{"formula": "SiBr₂Cl₂(ads) → SiBrCl₂(ads) + Br(ads) on Si-terminated Mo₅Si₃(110)", "xc": "harmonic transition-state theory on RPBE//rev-vdW-DF2", "remark": "DFT didn't follow the whole path; the reactant is unbound in this method, so this means little", "log10 of the forward rate constant in s⁻¹ at 200 °C": 5.5, "log10 of the forward rate constant in s⁻¹ at 300 °C": 6.7, "log10 of the forward rate constant in s⁻¹ at 400 °C": 7.6}
{"formula": "an isolated pair of neutral K and Cd atoms", "case": "lowest electronic state found, head-on collision, by centre-of-mass energy", "xc": "scalar-relativistic r2SCAN", "remark": "not checked against measurements", "r_min(E = 1000 eV) [angstrom]": 0.591, "r_min(E = 3000 eV) [angstrom]": 0.4005}
{"formula": "an isolated pair of neutral H and Sb atoms", "case": "lowest electronic state found, spin-unrestricted", "xc": "scalar-relativistic r2SCAN", "⟨S**2⟩ at r = 1.2 Å": 2.01, "⟨S**2⟩ at r = 1.3 Å": 2.01, "⟨S**2⟩ at r = 1.4 Å": 2.01}
{"formula": "tetragonal titanium monoaluminide (TiAl)", "sg": "No. 123", "case": "interstitial N (Nᵢ) diffusion, easiest diffusion direction, lying in (001)", "xc": "r2SCAN + harmonic transition-state theory", "remark": "not checked against measurements; run without spin, though r2SCAN would give the crystal moments; reaching this path from the most stable site may cost more", "log₁₀ D (D in m²/s) at 100 °C": -35.4, "log₁₀ D (D in m²/s) at 400 °C": -22.4, "log₁₀ D (D in m²/s) at 800 °C": -16.4, "diffusion Ea (local Arrhenius slope, 400 °C) [eV]": 2.16, "log10 D0 (D0 in m²/s, T = 400 °C)": -6.2}
{"formula": "amorphous Si₂N₂O with one added In atom", "case": "in the +2 charge state, mean over the most stable site of each cell", "xc": "DFT-r2SCAN", "remark": "this method missed its lab check; a learned potential made the glass; the guest binds to a flaw of the glass in some cells", "nearest-neighbour distance from In [angstrom]": 2.15}
{"formula": "monolayer SnTe (SnS type)", "case": "in a form with the polar displacement turned along the zigzag axis, on the polar form's lattice", "xc": "r2SCAN+rVV10", "remark": "not checked against measurements", "energy difference ΔE relative to the polar phase [meV per 4-atom cell]": 10.71}
{"formula": "fluorinated α-Al2O3(1-102), with 8.2 terminal F and 8.2 bridging F per nm²", "case": "band of the Al-F stretch of F bonded to Al (the lower in wavenumber of 2 such; 9 modes per cell), in-plane cell area of 1.2 nm²", "xc": "rev-vdW-DF2", "remark": "not checked against measurements", "IR intensity per cell with the field normal to the surface [km/mol]": 0.0}
{"formula": "the gas-phase ligand exchange CuI + AlH3 → CuH + AlH2I", "xc": "collision-limit rate theory on CCSD(T)//ωB97X-D3(BJ)", "remark": "not checked against measurements; no saddle was found, and the real rate may be far lower; the pair may be trapped as a complex", "log10 of the upper-bound bimolecular rate constant in cm³/(molecule·s) at 100 °C (high-pressure limit)": -10.5, "log10 of the upper-bound bimolecular rate constant in cm³/(molecule·s) at 200 °C (high-pressure limit)": -10.2, "log10 of the upper-bound bimolecular rate constant in cm³/(molecule·s) at 300 °C (high-pressure limit)": -10.0, "log10 of the upper-bound bimolecular rate constant in cm³/(molecule·s) at 400 °C (high-pressure limit)": -9.9}
{"formula": "hexagonal elemental ruthenium (Ru)", "sg": "No. 194", "case": "Al solute–vacancy exchange jump into a neighboring Ru site, jump vector (1, 1, 0) in fractional coordinates, jump length 2.7 Å", "xc": "DFT-PBEsol", "remark": "not checked against measurements", "energy barrier Eb [eV]": 0.84}
{"formula": "amorphous Si₃N₄ surface with 4.3 NH₂ nm⁻² and 4.3 NH nm⁻²", "case": "reaction Ru(chd)(CO)3 → RuC9H8O3(NH2)* (in which the surface's Si-N bond parts, with what it took from the surface in brackets; Ru(chd)(CO)3 = tricarbonyl(1,3-cyclohexadiene)ruthenium), A = 1.16 nm² per cell", "xc": "rev-vdW-DF2//r2SCAN+rVV10", "remark": "not checked against measurements; its edge-sharing tetrahedra may be unusually reactive; one patch of a glass that a learned potential made; the slab has a lower form", "reaction energy to the adsorbed products, relative to the separated reactants [eV]": -0.44}
{"formula": "InGaZnO4", "sg": "P2/m", "case": "Sn on In's site next to a vacancy of Zn, Ga and Zn ordered in rows, charge 0, spin 1/2, on the In site with 6 O at a mean 2.19 Å, about C1 symmetry, nucleus: O with 2 Ga at 1.89 to 1.91 Å and 1 Zn at 2.04 Å, 2.71 Å from the atom with the most spin", "xc": "DFT-HSE06", "remark": "this charge is never the stable one", "¹⁷O isotropic hyperfine coupling constant [MHz]": -2.77, "¹⁷O anisotropic hfi parameter (A∥ − a)/2 [MHz]": -5.87, "electric quadrupole interaction constant eQV_zz/h of O-17 [MHz]": 4.59, "EFG asymmetry (Vxx − Vyy)/Vzz": 0.69, "Voronoi spin population of the atom [electrons]": 0.029, "Ns↑ − Ns↓ in the atom's PAW sphere [electrons]": 0.001}
{"formula": "neutral complex [YF₂(OH)(H₂O)₄] in water", "case": "capped octahedral, singlet", "xc": "ωB97M-V/SMD//B3LYP-D4 with no outer waters", "highest occupied MO energy [eV]": -10.254, "lowest unoccupied MO energy (orbital may be spatially diffuse) [eV]": 0.503, "implicit-solvent free energy of solvation [kJ mol⁻¹]": -189.3, "dipole moment [D]": 10.51}